First-principles data

TaS2 (P-6m2) was studied in rev-vdW-DF2, where its density of states within about 0.4 eV of the Fermi energy equals 0.651 states/eV per atom.
Mn2SSe2 (R-3m) was studied in DFT (LDA), where its calculated band-gap energy equals 0.00 eV.
Within MACE-MPA-0 (machine-learned potential), U3Ru2NiAl3 (P-62m) is found to have an average volume per atom of 18.1 Å3/atom.
V4AlSn (I422) was studied in MACE-MPA-0 (machine-learned potential), where its lowest optical phonon frequency at Γ (imaginary shown as negative) equals -139.3 cm-1.